formula; space group; system; functional; result
CrMoSb₄; Cm; -; DFT-r2SCAN; "density of states within about 0.4 eV of the Fermi level 0.395 states/eV per atom; largest spin moment on one atom 3.091 μB"
K2AlInSb2; Cm; -; DFT-PBEsol; volume 34 Å³ per atom
YCa₂Te₃; P3̄m1; -; DFT-PBEsol; "elastic constant C33 73.98 GPa; elastic constant C44 41.29 GPa; Poisson's ratio (Hill average) 0.254; longitudinal speed of sound in a polycrystal 4.110 km/s; transverse speed of sound in a polycrystal 2.360 km/s; elastic Debye temperature 251.8 K"
Zn₂CoFeZr₈; I4/mmm; -; DFT-r2SCAN; volume 19 Å³ per atom
GeC; R3m; -; GAM; formation energy 0.5 eV per atom
Cu₂CeLa₃O₈; Amm2; at 6 GPa; DFT-r2SCAN; volume 13 Å³ per atom
MgHg5Se6; R3; -; DFT-PBEsol; formation energy -0.3 eV per atom
Sn₂Ge₂SeTe₃; Cm; +3% shear strain between [010] and [001]; PET-OMAD-S (machine-learned potential); "energy relative to the unstrained cell 2.074 meV/atom; shear stress 0.732 GPa"